DFT results

Task: estimate the DFT-HSE06 result for a hafnium-on-lanthanum substitution (Hf_La) in A-type La₂O₃ (M_tot = 1 μ_B at q = 0, M_tot = 0 μ_B at q = -1, metastable state at q = 0) (remark: one charge is never the lowest (negative U); the host also self-traps holes; such values missed their lab check).
Answer: FWHM at 0 K of the luminescence from hole capture by a centre of charge -1 0.44 eV

Task: estimate the DFT-r2SCAN result for an O atom (bonded to 3 In; 3.08 Å from the defect) at an O vacancy holding two H (charge 0; as two H on metals; the missing O was bonded to 2 In and 1 Ga; nearest metals Ga at 1.7 Å, In at 2.2 Å, In at 2.2 Å, In at 3.6 Å and Ga at 3.7 Å) in In-Ga-O in the amorphous phase (In:Ga at. ratio 1:1) (remark: not checked against measurements; a learned potential made the glass; with the core hole its sign may differ).
Answer: initial-state O 1s core-level shift (CLS) from the mean O binding energy in the defect-free film -0.26 eV and initial-state ΔBE(O 1s) vs. the same atom without the defect 0.04 eV

Q: What does r²SCAN on HSE06 geometries give for a titanium-on-hafnium substitution (Ti_Hf) in HfO₂ (space group Pca2₁) (charge +1, spin 1/2, about C1 symmetry, nucleus: Hf with 7 O at 2.02 to 2.22 Å, 3.16 Å from the atom with the most spin) (remark: hardly checked against measurements for such a metal; a lower, rearranged state exists; the electron may be partly the host's own; the isotropic part lacks core polarization)?
A: The isotropic hyperfine coupling constant of ¹⁷⁷Hf is -5.13 MHz and the dipolar ¹⁷⁷Hf hyperfine coupling constant T (A∥ = a_iso + 2T) is 0.22 MHz.

Task: estimate the RPBE//rev-vdW-DF2 result for Ir(EtCp)(cod) adsorbed on Ir(211) precovered with 7.7 NH per nm² (1.82 nm² cell, cod: 1,5-cyclooctadiene) (remark: the same calculation in rev-vdW-DF2 missed its lab check on clean surfaces; an adsorbed state may be short-lived; an adsorbate's ring lies on the surface, and has nearly left its metal; it binds differently on the clean surface).
Answer: shift in adsorption energy vs. the clean surface (positive if weaker) 1.19 eV

Task: estimate the harmonic transition-state theory on optB88-vdW//rev-vdW-DF2 result for the dissociation of adsorbed AlCl₃ into adsorbed AlCl₂ and Cl on the Ti-covered, Al-terminated Al₃Ti(110) surface (17.9 Ti nm⁻²) (surface cell area 1.4 nm²) (remark: the same calculation in rev-vdW-DF2 missed its lab check on clean surfaces' barriers; the surface itself rearranges; the program warned about an electronic state; an adsorbed state may be short-lived; it may split as it lands; may be too fast, as any rise to the separated fragments isn't counted).
Answer: lg(k_fwd/s⁻¹) at 200 °C 11.9, lg(k_fwd/s⁻¹) at 300 °C 12.0 and lg(k_fwd/s⁻¹) at 400 °C 12.1

Task: estimate the transition-state theory on rev-vdW-DF2//r²SCAN+rVV10 result for the reaction O-H* + O-Ga(OH)2* → (O)2Ga(OH)* + H2O (condensation; following O-H* + GaMe3 → O-GaMe2* + CH4 and then O-GaMe2* + H2O → O-GaMe(OH)* + CH4 and then O-GaMe(OH)* + H2O → O-Ga(OH)2* + CH4; the grafted Ga is bonded to one O and one OH of the surface) on hydroxylated α-Al2O3(0001), with 15.3 bridging OH per nm² (1.37 nm² cell) (remark: not checked against measurements; the products lie above the transition state).
Answer: decadic logarithm of the unimolecular rate constant in s⁻¹ for barrier crossing at 100 °C 3.0, decadic logarithm of the unimolecular rate constant in s⁻¹ for barrier crossing at 200 °C 5.0, decadic logarithm of the unimolecular rate constant in s⁻¹ for barrier crossing at 300 °C 6.3 and decadic logarithm of the unimolecular rate constant in s⁻¹ for barrier crossing at 400 °C 7.2

Task: estimate the r²SCAN+rVV10 result for the etch step (*Ge)GeBr3 + Cl2(g) → *GeCl + GeBr3Cl(g) (Cl2 breaking the last Ge-Ge back bond; once the site has reacted with 2 Br2) on Ge(100)-2×1 with the dangling bond of every dimer atom saturated by one Br (1.28 nm² surface cell) (remark: includes the strain of a crowded layer; its k-points omit Γ, so the gap may be too wide; may include the relief of strain in an etched pit).
Answer: vacuum-aligned highest occupied level of the product slab, free of gaseous products -6.13 eV and vacuum-aligned lowest unoccupied level of the product slab, free of gaseous products -4.76 eV

Q: What does rev-vdW-DF2//r²SCAN+rVV10 give for the reaction O-H* + Ta(NMe2)5 → O-Ta(NMe2)4* + HNMe2 (first ligand exchange) on hydroxylated anatase TiO₂(001) with 4.7×10¹⁴ cm⁻² terminal OH groups (1.28 nm² surface cell) (remark: not checked against measurements)?
A: The E_rxn (separated products vs. separated reactants) is -0.95 eV, the reaction energy for the lowest-energy site found, between separated reactants and separated products is -1.43 eV, the reaction energy to the adsorbed product state, referenced to the separated reactants, before desorption is -1.61 eV and the energy of desorption of the gaseous product is 0.67 eV.

Task: estimate the PBEsol on HSE06 geometries result for an iridium-on-zirconium substitution (Ir_Zr) in monoclinic ZrO₂ (charge -2, spin 1/2, about C1 symmetry, nucleus: Zr with 7 O at 2.06 to 2.29 Å and 1 Ir at 2.83 Å, 2.83 Å from the atom with the most spin) (remark: hardly checked against measurements for such a metal; this charge is never the stable one; the isotropic part lacks core polarization).
Answer: ⁹¹Zr anisotropic hyperfine coupling constant b (A∥ = a + 2b) 0.50 MHz

Q: What does HSE06 on r²SCAN geometries give for a Zn atom (bonded to 4 O; 2.97 Å from the defect) at an O vacancy holding one H (charge -1; as H on metal; the missing O was bonded to 1 In and 2 Ga; nearest metals Ga at 1.9 Å, Ga at 1.9 Å, Zn at 3.0 Å, Ga at 3.1 Å and Ga at 3.2 Å) in amorphous In-Ga-Zn oxide (In:Ga:Zn = 1:2:1) (remark: such values missed their lab check; a learned potential made the glass; it may ionize in a larger cell; metals trap two of the electrons, and in HSE06 such forms are almost never as stable as charge +1; includes a lasting rearrangement of the glass)?
A: The QCC C_Q for Zn-67 is -28.9 MHz.

Q: What does r²SCAN+rVV10 give for a surface Al atom (bonded to 9 Al, and to Al of the adsorbate; level with the adsorbate-free surface's top heavy atom; one of 3 alike) beside the adsorbed product of the step AlMe2* → AlMe* + Me* (earlier: AlMe3 monomer dissociates at its bond to Me) on bare Al(111) (coverage 0.91 per nm²) (remark: the product may have lower forms)?
A: The minimum Al–Al bond length is 2.76 Å, the longest Al–Al bond length is 2.99 Å and the bond length from surface Al to adsorbate Al is 2.61 Å.

Task: estimate the r²SCAN molecular dynamics result for the recoil ejection of F from the surface of Si(110), with one H on each top Si atom, then modified (H replaced by F: 7.2 per nm²) (kick along the outward normal to the F atom, which has 1 F-Si bond to the surface and lies 0.03 Å below the highest atom, 1.25 nm² cell at 0 K) (remark: not checked against measurements).
Answer: estimated outward kinetic energy of the ejected F atom after a recoil of 7.181 eV 0.13 eV and estimated outward kinetic energy of the ejected F atom after a recoil of 8.224 eV 1.54 eV